Simulation summary

GaN, gallium on the nitrogen site (Ga_N), charge +1, spin 3/2, about C3v symmetry, nucleus: Ga with 4 Ga at 2.33 to 2.34 Å, part of the defect and with the most spin by HSE06 (remark: the isotropic part lacks core polarization) → Fermi contact term for ⁶⁹Ga -127 MHz, ⁶⁹Ga anisotropic hyperfine parameter b (A∥ = a + 2b) 0.13 MHz